Simulation summary

clean Ru(0001) vs. SiOCH modelled as methylated a-SiO2 with 2.8 Si-CH3/nm² and 1.4 OH/nm², initial uptake of tricarbonyl(trimethylenemethane)ruthenium after the inhibitor benzenethiol (100 Pa; a layer with a one-molecule gap in each cell wherever it stays), under 10 Pa of precursor / transition-state theory on rev-vdW-DF2//r2SCAN+rVV10 (no better than guessing on published processes) (remark: this method missed its lab check on sticking probabilities; first steps on ideal surfaces, not a film's selectivity; one patch of a glass that a learned potential made; the slab may have a lower form; this approach missed its lab check on selectivity; uptake on Ru(0001) may be too high; uptake on SiOCH may be too low) / log10 of the uptake rate ratio of Ru(0001) to SiOCH at 150 °C: 11.3